First-principles data

Q: What does SG4 give for the (11-20) surface of CaAu2Al (R-3m) (4.5 Å film) (remark: doubtful: it includes the strain energy of another functional's geometry)?
A: The surface energy γ is 0.98 J m⁻².

Task: estimate the HSE12s result for the (110) face of MoNiCu2 (#99) (5.5 Å film) (remark: doubtful).
Answer: N(E) within ~0.2 eV of EF 0.625 states/eV per atom

Q: What does LDA give for AgInSn (#10) (remark: doubtful)?
A: The N(E) within ~0.2 eV of EF is 0.425 states/eV per atom.

Q: What does rMS-RPBEl give for antiperovskite Sr3GeO (#62) (remark: doubtful: it includes the strain energy of another functional's geometry)?
A: The E_f is -1.33 eV/atom.

Q: What does GGA-PBEsol give for a neutral vacant N site (VN) (site 4 of 4) in SiGe3N4O2 (#1) (30-atom cell) (remark: doubtful: the cell isn't fully relaxed)?
A: The net μ_spin per cell is 1 Bohr magnetons and the largest on-site spin moment is 0.144 Bohr magnetons.

Task: estimate the GGA-PBEsol result for MnAu4Zn3 (#123) (remark: not the ground state).
Answer: cell volume per atom 15.4 Å^3/atom

Q: What does GGA-PBEsol give for the (110) face of MgMnAu2 (#225) (6.8 Å film) (remark: doubtful)?
A: The near-EF spin polarization is -29.02 %.

Task: estimate the PET-OMat-S (machine-learned potential) result for a Br-for-P substitution (BrP) (4-fold site) in molybdenum diphosphide (#36) (1 in 24).
Answer: energy of substitution 2.24 eV

Q: What does GGA-PBEsol give for a neutral vacant Ba site (VBa) (14-fold site) in Ba3In3Ga2 (#194) (32-atom cell, from the pure elements)?
A: The E_form is 2.20 eV.

Q: What does GGA-PBEsol give for a neutral Ba vacancy in Ba2GaBi5 (I4mm) (32-atom cell, from the pure elements)?
A: The E_form is 2.79 eV.

Task: estimate the SCAN result for a neutral Ba vacancy in Ba2OsH6 (Fm-3m) (36-atom cell, from the pure elements) (remark: doubtful: it includes the strain energy of another functional's geometry).
Answer: E_form 5.84 eV

Task: estimate the r²SCAN result for the (311) face of nickel disilicide (#225) (19.5 Å film).
Answer: work function φ 4.95 eV
As measured, NiSi2 (Fm-3m) has a work function of 5.03 eV.